LDA run on CuPdZn2 (P4/mmm), neutral antisite Cu on the Zn sublattice, simulation box of 32 atoms finished: density of states N(E) averaged over approximately EF ± 0.4 eV = 0.336 states/eV per atom
HSE03 run on HfRhScZn (F-43m), neutral Rh vacancy defect, simulation box of 32 atoms finished: density of states N(E) averaged over approximately EF ± 0.4 eV = 0.536 states/eV per atom
HSEsol run on PV3 (I-4), neutral H at an interstitial site, simulation box of 32 atoms finished: density of states N(E) averaged over approximately EF ± 0.4 eV = 0.483 states/eV per atom
WC run on PtRu5 (P-62m), neutral antisite Ru on the Pt sublattice, simulation box of 36 atoms finished: density of states N(E) averaged over approximately EF ± 0.4 eV = 0.902 states/eV per atom
HSE06 run on A15 SiW3, Zn atom occupying a Si lattice site, substitution level 1/8 finished: density of states N(E) averaged over approximately EF ± 0.4 eV = 0.351 states/eV per atom
r2SCAN run on CaCuO2 (P4/mmm) finished: density of states N(E) averaged over approximately EF ± 0.4 eV = 0.180 states/eV per atom, G_VRH = 74.98 GPa, Hill Young's modulus EH = 190.4 GPa, elastic stiffness coefficient c11 = 331.7 GPa, elastic stiffness coefficient c12 = 160.1 GPa, elastic stiffness coefficient c13 = 36.17 GPa
r2SCAN+SOC run on Al9CaSr4 (R-3m), Ga atom occupying an Al lattice site (site 1 of 3), 11.1% Ga-doped finished: density of states N(E) averaged over approximately EF ± 0.4 eV = 0.426 states/eV per atom
OFR2 run on CoSi2Zr6 (P31m), neutral O at an interstitial site, simulation box of 27 atoms finished: density of states N(E) averaged over approximately EF ± 0.4 eV = 0.926 states/eV per atom
HSE06 run on AgAs3La2Rh4 (C222) finished: density of states N(E) averaged over approximately EF ± 0.4 eV = 0.340 states/eV per atom
r2SCAN run on ZrNbNi2Ge4 (P4mm), neutral Ni vacancy, 32-atom cell finished: density of states N(E) averaged over approximately EF ± 0.4 eV = 0.480 states/eV per atom, spin polarisation near the Fermi level = -8.26 %, net spin magnetisation per cell = 3.006 μ_B, largest atomic spin magnetic moment = 0.530 μ_B
HSE06 run on Hf3N7Zr4 (R3), neutral Zr vacancy defect (site 2 of 2), simulation box of 28 atoms finished: density of states N(E) averaged over approximately EF ± 0.4 eV = 0.201 states/eV per atom
r2SCAN run on β′-Mg9Si5, As atom occupying a Si lattice site (site 1 of 3), substitution level 1/10 finished: density of states N(E) averaged over approximately EF ± 0.4 eV = 0.209 states/eV per atom
HSE06 run on InPd2 (Pnma), Ni atom occupying a Pd lattice site (site 1 of 2), substitution level 1/16 finished: density of states N(E) averaged over approximately EF ± 0.4 eV = 0.319 states/eV per atom
LDA run on Cr2B (I4/mcm) finished: density of states N(E) averaged over approximately EF ± 0.4 eV = 0.832 states/eV per atom
r2SCAN+rVV10 run on Al4W (P1) finished: density of states N(E) averaged over approximately EF ± 0.4 eV = 0.304 states/eV per atom
PBEsol run on Cs4AsI (R-3m) finished: density of states N(E) averaged over approximately EF ± 0.4 eV = 0.592 states/eV per atom
SOGGA11 run on AlFe2Ti (P4/mmm), neutral O at an interstitial site, simulation box of 32 atoms finished: density of states N(E) averaged over approximately EF ± 0.4 eV = 0.911 states/eV per atom, spin polarisation near the Fermi level = -0.99 %, net spin magnetisation per cell = 0.140 μ_B, largest atomic spin magnetic moment = 0.016 μ_B
vdW-DF-cx run on Ba3CaSr3 (P6_3/m) finished: density of states N(E) averaged over approximately EF ± 0.4 eV = 1.297 states/eV per atom
r2SCAN+SOC run on MoN6Nb2Zr3 (P3m1), Ti atom occupying a Nb lattice site (site 2 of 2), substitution level 1/8 finished: density of states N(E) averaged over approximately EF ± 0.4 eV = 0.395 states/eV per atom
PBEsol run on AgLa2Rh4Sn3 (C222), Sb atom occupying a Sn lattice site (8-fold site), substitution level 1/9 finished: density of states N(E) averaged over approximately EF ± 0.4 eV = 0.587 states/eV per atom
HSE06 run on C2N3Ta4W (Cm), neutral antisite N on the C sublattice (site 2 of 2), simulation box of 30 atoms finished: density of states N(E) averaged over approximately EF ± 0.4 eV = 0.238 states/eV per atom
PBEsol run on AsGaInN (Cm), neutral antisite Ga on the In sublattice (next to 1 As and 3 N), simulation box of 32 atoms finished: density of states N(E) averaged over approximately EF ± 0.4 eV = 0.155 states/eV per atom
HSE06 run on Zr2N2Te (P63/mmc), As substituting for Te, 1 in 6 finished: density of states N(E) averaged over approximately EF ± 0.4 eV = 0.083 states/eV per atom
LDA run on O4TiV (Pmma) finished: density of states N(E) averaged over approximately EF ± 0.4 eV = 0.376 states/eV per atom, spin polarisation near the Fermi level = 79.94 %, largest atomic spin magnetic moment = 0.940 μ_B
HSE06 run on Ag2AlPd3 (C2/m), Cd atom occupying an Al lattice site, substitution level 1/6 finished: density of states N(E) averaged over approximately EF ± 0.4 eV = 0.209 states/eV per atom
r2SCAN+rVV10 run on CoGe4Ni7 (Pm), neutral Ni vacancy defect (site 5 of 7), simulation box of 24 atoms finished: density of states N(E) averaged over approximately EF ± 0.4 eV = 0.470 states/eV per atom
HISS run on BaPdGe2 (R-3m), neutral Pd vacancy, 52-atom cell finished: density of states N(E) averaged over approximately EF ± 0.4 eV = 0.261 states/eV per atom
HSE06 run on Ca2Ag4Zn3Al (C222) (remark: doubtful) finished: density of states N(E) averaged over approximately EF ± 0.4 eV = 0.343 states/eV per atom
r2SCAN+rVV10 run on FeNi2Pt3 (Cmmm), neutral antisite Ni on the Pt sublattice (next to 2 Fe, 6 Ni and 4 Pt), simulation box of 36 atoms finished: density of states N(E) averaged over approximately EF ± 0.4 eV = 0.788 states/eV per atom, spin polarisation near the Fermi level = -59.52 %, net spin magnetisation per cell = 38.4 μ_B, largest atomic spin magnetic moment = 3.438 μ_B
r2SCAN run on Al2CoCrRh2Ti2 (P-4m2) finished: density of states N(E) averaged over approximately EF ± 0.4 eV = 0.574 states/eV per atom, largest atomic spin magnetic moment = 2.568 μ_B
PBEsol run on Mg2ScZn (F-43m), neutral Mg vacancy defect (next to 4 Mg and 4 Sc), simulation box of 32 atoms finished: density of states N(E) averaged over approximately EF ± 0.4 eV = 0.481 states/eV per atom
PBEsol run on AsBi2Hf4Sb (P-3m1), Si atom occupying an As lattice site, substitution level 1/4 finished: density of states N(E) averaged over approximately EF ± 0.4 eV = 0.351 states/eV per atom